Calculated properties

When Co₃Li₂I₈ in R3̄m, rhombohedral is calculated with r2SCAN+U, the magnetic moment is 0.00 μ_B/atom.

When Eu(OH)Br in R3m is calculated with HSE06, the electronic band gap at the HSE06 level is 2.52 eV.

We ran r2SCAN+U+rVV10 on CoAgNI₃ in P3̄1m, trigonal and found that its mean atomic volume is 37.2 Å³/atom.

When BiYSe₃ in R3m, rhombohedral is calculated with PBE, the magnetic moment is 0.00 μ_B/atom.